Task: estimate the HSE06@PBE result for a sheet of rhombohedral Bi2Se3 (3 layers).
Answer: ionization potential 5.70 eV

Task: estimate the vdW-DF-cx result for the (100) B3NP2 surface (space group Imm2) (7.5 Å film).
Answer: ionization potential 5.66 eV